DFT results

- Y₁₁Ag₄In₉ (Cmmm): r2SCAN density ρ 6.68 g/cm^3, decomposition energy (negative if stable) 8 meV/atom, E_coh per atom 3.82 eV per atom, total DOS at the Fermi energy 0.59 per eV per atom
- TlBiP₂Se₆ (P2₁/c): r²SCAN+rVV10 density ρ 5.89 g/cm^3, decomposition energy (negative if stable) 7 meV/atom, E_coh per atom 3.13 eV per atom
- NaAlTe₂ (I4/mcm): r2SCAN density ρ 4.30 g/cm^3, decomposition energy (negative if stable) 12 meV/atom, E_coh per atom 3.13 eV per atom
- MnCo3Ga4 (Cm): r2SCAN density ρ 8.28 g/cm^3, decomposition energy (negative if stable) 101 meV/atom, E_coh per atom 3.71 eV per atom, total DOS at the Fermi energy 0.34 per eV per atom
- Rb₂CdO₂ (Pbcn): r2SCAN density ρ 4.94 g/cm^3, decomposition energy (negative if stable) -23 meV/atom, E_coh per atom 2.90 eV per atom
- Cd₅TeS₄ (I-4m2): r²SCAN+rVV10 density ρ 5.08 g/cm^3, decomposition energy (negative if stable) 23 meV/atom, E_coh per atom 2.85 eV per atom
- Tb₅AgTl₄ (P4/mmm): r2SCAN density ρ 10.82 g/cm^3, decomposition energy (negative if stable) 19 meV/atom, total DOS at the Fermi energy 0.72 per eV per atom
- CrAs (P6₃/mmc): r2SCAN density ρ 6.31 g/cm^3, decomposition energy (negative if stable) -107 meV/atom, E_coh per atom 3.58 eV per atom, total DOS at the Fermi energy 0.32 per eV per atom; vs experiment: CrAs (B31 (MnP type), Pnma): density 6.81 g/cm³
- AsTe₃ (R-3m): r²SCAN+rVV10 density ρ 6.69 g/cm^3, decomposition energy (negative if stable) 100 meV/atom, E_coh per atom 2.55 eV per atom, total DOS at the Fermi energy 0.52 per eV per atom
- Sc₇BCl₁₂ (R3): r2SCAN density ρ 2.83 g/cm^3, decomposition energy (negative if stable) -19 meV/atom, E_coh per atom 4.64 eV per atom
- Zr₂Co₂Pb (Cmmm): r2SCAN density ρ 9.21 g/cm^3, decomposition energy (negative if stable) 36 meV/atom, E_coh per atom 4.97 eV per atom, total DOS at the Fermi energy 0.65 per eV per atom
- Al₂MoO₆ (P4₂/mnm): r2SCAN density ρ 4.73 g/cm^3, decomposition energy (negative if stable) 60 meV/atom, E_coh per atom 6.03 eV per atom
- Na₄Ni₅O₁₀ (P-1): r²SCAN+U density ρ 4.70 g/cm^3, decomposition energy (negative if stable) 0 meV/atom
- W₂Fe₃P (P6₃/mmc): PBEsol density ρ 13.42 g/cm^3, decomposition energy (negative if stable) 23 meV/atom, total DOS at the Fermi energy 1.27 per eV per atom
- MnNi₆As (P4/mmm): r2SCAN density ρ 8.92 g/cm^3, decomposition energy (negative if stable) 32 meV/atom, E_coh per atom 4.42 eV per atom, total DOS at the Fermi energy 0.55 per eV per atom
- Cu₂ZnSiSe₂S₂ (C2): r2SCAN density ρ 4.72 g/cm^3, decomposition energy (negative if stable) 8 meV/atom, E_coh per atom 3.69 eV per atom